First-principles data

wurtzite GaN, potassium substitutional on gallium, charge -1, spin 1/2, about Cs symmetry, nucleus: Ga with 4 N at 1.94 to 1.95 Å, 3.27 Å from the atom with the most spin by PBEsol on HSE06 geometries → CQ(⁶⁹Ga) 3.48 MHz, spin density integrated over the atom's Voronoi cell -0.001 electrons